Compound	Space group	Case	Theory	Remark	Result
theta-Al2O3	C2/m	+2.25% shear strain between [100] and [010]	GGA-PBEsol	doubtful: the differences between the cells may be largely numerical noise or rounding	electron band mass 0.37 m_0
beta-KrF2	-	-	rVV10	doubtful	electron band mass 1.04 m_0
V2TiS4Se2	P3m1	-	rev-vdW-DF2	-	formation energy per atom -0.98 eV atom⁻¹
Mg4LaAl3	P4/mmm	(100) in-plane biaxial strain of -3%	revTPSS	-	DOS within ~0.2 eV of E_F 0.350 states/eV per atom
Pb2MnO3	P-3m1	-	HSE06	doubtful: the result may owe much to the strain of another method's geometry	magnetic moment 0.71 μB per atom
CdHgOTe	P-4	(001) in-plane biaxial strain of -1.5%	r²SCAN	-	strain energy 1.249 meV per atom; average in-plane stress (tensile positive) -0.530 GPa
ordered NbGa0.75Al0.25	Pmm2	-	optB86b-vdW	-	DOS within ~0.2 eV of E_F 0.283 states/eV per atom
WNb2Mo4	R3m	-	HSE06	-	DOS within ~0.2 eV of E_F 0.637 states/eV per atom